r²SCAN predicts that Nb5Te (#65) has a net spin moment of 0.00 μB per atom.
HSE06 predicts that CsBi5Te8 (C2/m) has a calculated lowest direct bandgap of 1.44 eV and a calculated Eg (with SOC) of 0.57 eV.
r²SCAN gives HfZn2Al (#123) a G of 80 GPa and an elastic modulus of 195 GPa.
HSE06 predicts that NaAlSe2 (I-42d) has a calculated Eg of 3.68 eV.
r2SCAN+rVV10 predicts that the (152) surface of Cd5Te4Se (Imm2) has a specific surface energy of 0.39 J/m^2.
r²SCAN gives CrNb3S6 (0001) (#182) a ΔE_H* (r2SCAN) of 0.16 eV, a NH2 adsorption energy (r2SCAN) of -0.42 eV and an E_ads(H) − E_ads(NH2) (r²SCAN) of 0.57 eV.
r²SCAN predicts that Ba2InOsO6 (001) (#225) (on: cation) has an adsorption energy for CO bound to a cationic metal or metalloid centre of -0.38 eV.
derived from HSE06, and from the study of self-trapping (r2SCAN+rVV10, with the carrier's self-interaction removed), with any spin-orbit correction predicts that LiSnCl3 (#161) has a calculated band gap (including any spin-orbit correction) minus the self-trapped hole level depth of 2.35 eV.